Simulation summary

| Formula | System | Method | Remark | Electron affinity of the P+ face measured from the bulk E_C [eV] | Electron affinity of the P− face measured from the bulk E_C [eV] |
|---|---|---|---|---|---|
| free-standing ZrO₂ slab (parent phase: polar orthorhombic Pca21, orientation: (101), cation layers: 8) | polar axis c, with 1 × (OH⁻ added on the positive face and H⁺ added on the negative face) per 37 Å² cell | one-shot HSE06 on r2SCAN+rVV10 orbitals and geometries | not checked against measurements; sensitive to the arrangement of H; the k-mesh can miss a band edge | 1.38 | 1.33 |